DFT results

LaY3Ni14 in R3m was studied in GGA-PBEsol, where its formation energy from the elements equals -0.36 eV per atom.
ordered Cd0.8Hg0.2Se0.2Te0.8 in Imm2 was studied in r²SCAN, where its formation energy from the elements equals -0.51 eV per atom.
Within MACE-MPA-0 (machine-learned potential), Ag2SiSeTe2 in Cmc21 is found to have a formation energy from the elements of -0.15 eV per atom.
Within r²SCAN+D3(BJ), indium(III) chloride (InCl3) in C2/m is found to have a formation energy from the elements of -1.43 eV per atom. Experiment gives it a formation enthalpy of -128.4 kcal/mol, or -1.392 eV/atom (298 K).